compound, space group, system, method, remark, result
Mg3CTe, Pm-3m, +2.4% biaxial strain in the (001) plane, GGA-PBEsol, doubtful, mean electronic dielectric constant ε∞ 12.37
PbAg2O2 (lead silver oxide), I41/amd, -, GGA-PBEsol, doubtful, mean electronic dielectric constant ε∞ 9.699; directionally averaged long-wavelength refractive index 3.114
LiZnP (lithium zinc phosphide), F-43m, "(001) biaxial strain, ε = +2%", GGA-PBE, doubtful, mean electronic dielectric constant ε∞ 10.22; directionally averaged long-wavelength refractive index 3.197
CaZnO2, P3m1, -4.5% biaxial strain in the (11-20) plane, GGA-PBE, -, mean electronic dielectric constant ε∞ 4.178; directionally averaged long-wavelength refractive index 2.044